Computed values

crystal; system; functional; remark; initial-state O 1s binding-energy shift (relative to its element's mean in the defect-free film) [eV]; initial-state O 1s binding-energy shift (relative to the same atom without the defect) [eV]
amorphous In-Ga-Zn-O (In:Ga:Zn = 3:2:1); "O atom (bonded to 2 In and 2 Ga; to 1 In and 2 Ga without the defect; 3.98 Å from the defect) at an O vacancy (charge +2; the missing O was bonded to 1 In and 2 Ga; nearest metals In at 1.9 Å, Ga at 2.2 Å, Ga at 2.7 Å, Ga at 3.4 Å and Ga at 3.5 Å)"; r²SCAN; "not checked against measurements; a learned potential made the glass; includes a lasting rearrangement of the glass; without the cell's charged background, about 0.2 eV higher per unit of positive charge; with the core hole its sign may differ"; -0.02; 0.48
amorphous In-Ga-Zn-O (In:Ga:Zn = 3:1:1); "O atom (bonded to 3 In and 1 Zn; 2.97 Å from the defect) at an O vacancy holding one H (charge +1; as H on metal; the missing O was bonded to 2 In, 1 Ga and 1 Zn; nearest metals Ga at 1.8 Å, Zn at 2.3 Å, In at 2.6 Å, In at 2.9 Å and In at 3.1 Å)"; r²SCAN; "not checked against measurements; a learned potential made the glass; without the cell's charged background, about 0.2 eV higher per unit of positive charge; with the core hole its sign may differ"; 0.17; 0.06
amorphous In-Zn oxide (In:Zn = 1:2); "O atom (bonded to 2 In and 2 Zn; 3.09 Å from the defect) at an O vacancy holding one H (charge -1; as H on metal; the missing O was bonded to 2 In and 2 Zn; nearest metals In at 1.9 Å, Zn at 2.1 Å, Zn at 2.1 Å, In at 2.2 Å and Zn at 3.5 Å)"; r²SCAN; "not checked against measurements; a learned potential made the glass; it may ionize in a larger cell; metals trap two of the electrons, and in HSE06 such forms are almost never as stable as charge +1; without the cell's charged background, about 0.2 eV higher per unit of positive charge; with the core hole its sign may differ"; 0.04; -0.08
amorphous indium-gallium oxide (3:1 In:Ga); "O atom (bonded to 2 In and 1 Ga; to 3 In and 1 Ga without the defect; 3.50 Å from the defect) at interstitial H (charge +1; as a hydroxyl; nearest metals Ga at 2.5 Å, In at 2.5 Å, Ga at 2.7 Å, In at 2.7 Å and Ga at 3.0 Å)"; r²SCAN; "not checked against measurements; a learned potential made the glass; includes a lasting rearrangement of the glass; without the cell's charged background, about 0.2 eV higher per unit of positive charge; with the core hole its sign may differ"; -0.67; -0.66
amorphous gallium-zinc oxide (1:1 Ga:Zn); "O atom (bonded to 1 Ga and 3 Zn; 2.84 Å from the defect) at an O vacancy (charge +2; the missing O was bonded to 2 Ga and 1 Zn; nearest metals Zn at 2.0 Å, Ga at 2.2 Å, Ga at 2.9 Å, Zn at 3.3 Å and Ga at 3.5 Å)"; r²SCAN; "not checked against measurements; a learned potential made the glass; without the cell's charged background, about 0.2 eV higher per unit of positive charge; with the core hole its sign may differ"; -0.33; 0.12
amorphous Ga-Zn oxide (Ga:Zn = 1:2); "O atom (bonded to 1 Ga and 3 Zn; 2.55 Å from the defect) at an O vacancy (charge +2; the missing O was bonded to 1 Ga and 3 Zn; nearest metals Ga at 2.1 Å, Zn at 2.4 Å, Zn at 2.4 Å, Zn at 2.6 Å and Zn at 3.3 Å)"; r²SCAN; "not checked against measurements; a learned potential made the glass; includes a lasting rearrangement of the glass; without the cell's charged background, about 0.2 eV higher per unit of positive charge; with the core hole its sign may differ"; 0.81; 0.30
amorphous indium-gallium oxide (1:5 In:Ga); "O atom (bonded to 3 Ga; 2.82 Å from the defect) at an O vacancy (charge +2; the missing O was bonded to 1 In and 2 Ga; nearest metals In at 1.9 Å, Ga at 2.0 Å, Ga at 2.6 Å, Ga at 2.7 Å and In at 3.3 Å)"; r²SCAN; "not checked against measurements; a learned potential made the glass; includes a lasting rearrangement of the glass; without the cell's charged background, about 0.2 eV higher per unit of positive charge; with the core hole its sign may differ"; 0.10; -0.32
amorphous indium-gallium oxide (2:1 In:Ga); "O atom (bonded to 4 In; 3.08 Å from the defect) at an O vacancy holding one H (charge -1; as H on metal; the missing O was bonded to 2 In and 1 Ga; nearest metals Ga at 1.8 Å, In at 2.0 Å, In at 2.4 Å, In at 3.4 Å and In at 3.5 Å)"; r²SCAN; "not checked against measurements; a learned potential made the glass; it may ionize in a larger cell; metals trap two of the electrons, and in HSE06 such forms are almost never as stable as charge +1; includes a lasting rearrangement of the glass; without the cell's charged background, about 0.2 eV higher per unit of positive charge; with the core hole its sign may differ"; 0.51; 0.04
amorphous In-Ga-Zn-O (In:Ga:Zn = 2:1:3); "O atom (bonded to 2 In and 2 Zn; 3.10 Å from the defect) at an O vacancy holding one H (charge +1; as H on metal; the missing O was bonded to 1 Ga and 3 Zn; nearest metals Zn at 1.8 Å, Zn at 2.0 Å, Zn at 2.3 Å, Ga at 2.9 Å and Zn at 3.4 Å)"; r²SCAN; "not checked against measurements; a learned potential made the glass; without the cell's charged background, about 0.2 eV higher per unit of positive charge; with the core hole its sign may differ"; -0.31; -0.07
amorphous indium-zinc oxide (1:3 In:Zn); "O atom (bonded to 1 In and 3 Zn; 3.39 Å from the defect) at interstitial H (charge +1; as a hydroxyl; nearest metals Zn at 2.3 Å, Zn at 2.4 Å, In at 2.7 Å, Zn at 2.9 Å and Zn at 3.2 Å)"; r²SCAN; "not checked against measurements; a learned potential made the glass; includes a lasting rearrangement of the glass; without the cell's charged background, about 0.2 eV higher per unit of positive charge; with the core hole its sign may differ"; 0.14; -0.07
amorphous indium-zinc oxide (2:1 In:Zn); "O atom (bonded to 3 In; to 4 In without the defect; 2.00 Å from the defect) at an O vacancy (charge +2; the missing O was bonded to 3 In; nearest metals In at 2.0 Å, In at 2.0 Å, In at 2.2 Å, In at 3.4 Å and In at 3.4 Å)"; r²SCAN; "not checked against measurements; a learned potential made the glass; without the cell's charged background, about 0.2 eV higher per unit of positive charge; with the core hole its sign may differ"; 0.00; 0.21
amorphous InGaZnO4 (cooled at 3 K/ps); "O atom (bonded to 1 In, 1 Ga and 1 Zn; 3.51 Å from the defect) at an O vacancy (charge 0; the missing O was bonded to 1 In, 1 Ga and 1 Zn; nearest metals Zn at 1.5 Å, In at 1.6 Å, Ga at 2.6 Å, Ga at 3.3 Å and In at 3.7 Å)"; r²SCAN; "not checked against measurements; a learned potential made the glass; with the core hole its sign may differ"; 0.03; -0.16
amorphous In-Ga-Zn-O (In:Ga:Zn = 2:3:1); "O atom (bonded to 1 In, 2 Ga and 1 Zn; to 1 In and 3 Ga without the defect; 2.70 Å from the defect) at interstitial H (charge -1; as a hydroxyl; nearest metals In at 2.6 Å, Ga at 2.8 Å, In at 2.9 Å, Ga at 3.0 Å and In at 3.1 Å)"; r²SCAN; "not checked against measurements; a learned potential made the glass; metals trap two of the electrons, and in HSE06 such forms are almost never as stable as charge +1; includes a lasting rearrangement of the glass; without the cell's charged background, about 0.2 eV higher per unit of positive charge; with the core hole its sign may differ"; 0.33; -0.47
amorphous gallium-zinc oxide (5:1 Ga:Zn); "O atom (bonded to 3 Ga; 2.92 Å from the defect) at interstitial H (charge -1; as H on metal; nearest metals Ga at 1.5 Å, Zn at 2.1 Å, Ga at 2.5 Å, Ga at 2.8 Å and Ga at 2.9 Å)"; r²SCAN; "not checked against measurements; a learned potential made the glass; usually not the lowest form at this charge; without the cell's charged background, about 0.2 eV higher per unit of positive charge; with the core hole its sign may differ"; 0.07; 0.25
amorphous In-Ga-Zn-O (In:Ga:Zn = 1:4:1); "O atom (bonded to 1 In and 2 Ga; 2.98 Å from the defect) at an O vacancy holding one H (charge +1; as H on metal; the missing O was bonded to 1 In, 1 Ga and 1 Zn; nearest metals Ga at 1.9 Å, In at 2.2 Å, Zn at 2.2 Å, Ga at 3.4 Å and Ga at 3.6 Å)"; r²SCAN; "not checked against measurements; a learned potential made the glass; without the cell's charged background, about 0.2 eV higher per unit of positive charge; with the core hole its sign may differ"; -0.06; 0.10